free-standing (100) slab of tetragonal (P42/nmc) ZrO₂ with 8 cation layers, top and bottom surfaces each with 1 additional O bonded as peroxide per 37 Å² in-plane cell, indices in the 3.6 × 3.6 × 5.2 Å basis
functional: one-shot HSE06 on r²SCAN+rVV10 orbitals and geometries
remark: not checked against measurements; it may have no barrier to the lower form; rough, as the bare film leaves this phase; only metastable
ΔE_rxn for bare film + O₂ → surface peroxide, per O added (negative if exothermic): 1.021 eV

free-standing (110) slab of tetragonal (P42/nmc) HfO₂ with 6 cation layers, indices based on a 3.6 × 3.6 × 5.2 Å unit cell, F substituted for 1 O per 26 Å² on each face, 2 F per O removed
functional: r²SCAN+rVV10
remark: not checked against measurements; it may have no barrier to the lower form; the bare film was held to its symmetry; only metastable
ΔE_rxn per O exchanged for 2 F (clean-slab reference, HF consumed, H₂O formed, negative if favored): -2.821 eV
ionization energy shift with respect to the bare film (referenced to the bulk band edge, average of both faces): 0.34 eV

a free-standing (101) film of 8 cation layers cut from polar orthorhombic (Pca21) Hf0.5Zr0.5O2, polar axis c, Hf and Zr in alternate planes, with 2 H2O taken up on each face per 37 Å² cell
functional: r²SCAN+rVV10
remark: this method missed its lab check; includes the effect of the field from its faces' net charge; it may have no barrier to the lower form; only metastable
reaction energy per H₂O taken up by the bare film (negative if exothermic): -1.830 eV